First-principles data

DD-r2SCAN predicts that a vacancy of Al in rhombohedral LaAlO3 in R-3c (net spin 1 μB at charge -2 and 0 μB at charge -3) (remark: one charge is never the lowest (negative U); such values missed their lab check) has a photoluminescence linewidth at 0 K for recombination of a conduction-band electron with the defect in charge state -2 of 0.59 eV.

DD-r2SCAN gives the Ge–C complex (Ge(Si)–C(Si)) in low quartz (silicon dioxide) (total magnetic moment 0 μB for q = 0 and 1 μB for q = -1) (remark: one charge is never the lowest (negative U); one vibration describes it poorly; from an extrapolated curve; such values missed their lab check) an electron–phonon coupling strength (Huang–Rhys factor) in charge state -1, from the geometry of charge state 0 of 87.

harmonic transition-state theory on RPBE//rev-vdW-DF2 gives CH3N(a) → CH3(a) + N(a) on RuAl(110)-Al/Ru a base-10 logarithm of the forward reaction rate constant in s⁻¹ at 200 °C of -2.4, a base-10 logarithm of the forward reaction rate constant in s⁻¹ at 300 °C of 0.3, a base-10 logarithm of the forward reaction rate constant in s⁻¹ at 400 °C of 2.3 and a log10 of the reverse rate constant in s⁻¹ at 300 °C, per site at unit coverages of 0.6.

LAK on r2SCAN geometries gives an In atom (bonded to 5 O at 2.00 to 2.25 Å) in a-In–Ga–Zn–O with cation ratio In:Ga:Zn = 3:1:1 (quenched structure 7, no defects) (remark: such values missed their lab check, which had only other elements; a learned potential made the glass) a C_Q (e²qQ/h) of ¹¹⁵In of -236 MHz.

r²SCAN gives Co replacing Ti at the (113) twin boundary in C54-phase TiSi2 (Ti replaced by the solute 3.5 Å from the plane of the boundary, one solute every 0.72 nm², axes a, b, c in order of increasing length) (remark: not checked against measurements) an impurity segregation energy with respect to a substitutional lattice site in bulk TiSi2 (negative if bound) of -0.35 eV.

PBEsol ΔSCF on r2SCAN+rVV10 geometries predicts that a C atom (in C2F3O2; bonded to 3 F and C) of the adsorbed product of the step OH* + CF3COOH → O2CCF3* + H2O on hydroxylated bixbyite Y2O3(111), with 3.1 bridging OH per nm² (coverage 0.52 per nm²) (remark: not checked against measurements; the product may have lower forms; less sure, as electrons probably drifted into a level that the hole pulls down) has a C 1s binding energy shift relative to C bonded to 3 F and C in gas-phase CF3COOH of -2.07 eV.

HSE06 gives Ag on Al's site in YAl3N4 in Cm (an ordered alloy, on the 2a site with 4 N neighbours at a mean 1.96 Å) a lowest stable charge state of -2 e.

r2SCAN+rVV10//rev-vdW-DF2 predicts that surface CHNH splitting into CH and NH, all adsorbed, on Al/Ni-terminated NiAl(110) precovered with 5.3 Al(CH3) per nm² (simulation cell of 0.94 nm² in the surface plane) (remark: the same calculation in rev-vdW-DF2 missed its lab check on clean surfaces' barriers) has an intrinsic activation energy of the surface step, from the adsorbed reactant of 1.37 eV and a transition-state energy relative to that on the clean surface, both referenced to the gas phase of 0.53 eV.

transition-state theory on rev-vdW-DF2//r2SCAN+rVV10 gives the reaction Mg(C5H5)2(g) → MgC5H5* + C5H5* (dissociative adsorption; MgC5H5 goes to the Ga atom and C5H5 to the As atom) at two top atoms that face each other across a trough (bare Ga and bare As) on clean GaAs(110) (1.35 nm² cell) (remark: r2SCAN+rVV10 missed its lab check on barriers; a lower path may exist) a base-10 logarithm of the rate constant (s⁻¹) at 400 °C, with an intermediate as the initial state of -2.0, a base-10 logarithm of the rate constant (s⁻¹) at 550 °C, with an intermediate as the initial state of 0.8 and a base-10 logarithm of the rate constant (s⁻¹) at 700 °C, with an intermediate as the initial state of 2.8.

RPBE predicts that a single Mn atom adsorbed on Al(111) at a biaxial strain of −1.5% (remark: not checked against measurements) has a minimum activation energy for surface diffusion by hopping of 0.028 eV.

HSE06 predicts that W on Hf's site in HfO2 in Pca21 (charge +1, spin 1/2, about C1 symmetry, nucleus: Hf with 7 O at 2.03 to 2.26 Å, 3.48 Å from the atom with the most spin) (remark: the electron may be partly the host's own) has a spin density integrated over the atom's Voronoi cell of 0.002 electrons and an atomic d spin population ρd (PAW sphere) of 0.002 electrons.

RPBE + defect scattering theory predicts that the rearranged defect that began as C on Zr's site in Zr2Si in I4/mcm (remark: not checked against measurements; a host atom left its site as it relaxed) has an isotropic average of the dilute-limit defect resistivity per at.% of 55.7 μΩ cm per at.%.

PBEsol ΔSCF on r2SCAN+rVV10 geometries gives a surface Al atom (bonded to 3 O, and to Cl of the adsorbate; 0.3 Å above the adsorbate-free surface's top heavy atom; one of 3 alike) beside intact adsorbed InCl3 on bare, unpassivated (0001) surface of the α polymorph of Al2O3 (θ = 0.73 nm⁻²) (remark: its lab check passed, but had no case like this; its calibration, in a metal, may not carry over) an EB(Al 2p3/2) (adsorbate-free surface E_vac = 0, calibrated to one experimental line) of 78.92 eV.

ωB97M-V/SMD//B3LYP-D4 gives Si-N cleavage by F⁻(aq) + NH4⁺(aq) in Si(NH2)F2-NHSiH3 (SiN cluster model) (with 3 extra water molecules treated explicitly, 1 mol L⁻¹ preassembled etchant, via an associative pathway) (remark: this method missed its lab check) a ΔE_elec(separated reactants → TS4, H transfer) of -95.9 kJ/mol, an electronic energy of INT4 (adduct) relative to the separated reactants of -123.1 kJ/mol, an electronic energy change from the separated reactants to the fifth transition state (silicon–nitrogen bond cleavage) of -90.1 kJ/mol and a ΔE_elec of the product complex vs. separated reactants of -143.2 kJ/mol.

LAK on r2SCAN geometries predicts that an O atom (bonded to 3 Ga and 1 Zn; 3.29 Å from the defect) at an O vacancy (charge +2; the missing O was bonded to 3 Ga; nearest metals Ga at 1.9 Å, Ga at 2.6 Å, Ga at 2.8 Å, Ga at 3.0 Å and Ga at 3.0 Å) in amorphous Ga-Zn mixed oxide with a molar Ga-to-Zn ratio of 5:1 (remark: such values missed their lab check; a learned potential made the glass; includes a lasting rearrangement of the glass) has a C_Q(¹⁷O) of 4.84 MHz.

binary-encounter-Bethe (BEB) theory on G0W0 levels//ωB97X-D3(BJ) predicts that gaseous ZrF(OH)2 (name: fluorodihydroxozirconium) (remark: not checked against measurements) has a total electron-impact ionization cross section at the peak of 10.2 Å² and an energy of the electron-impact ionisation cross-section maximum of 88 eV.